Crystal & Symmetry & Theory & E$_f$ [eV atom⁻¹] \\
\hline
AlO$_2$PS$_2$ & P1 & WC & -1.6 \\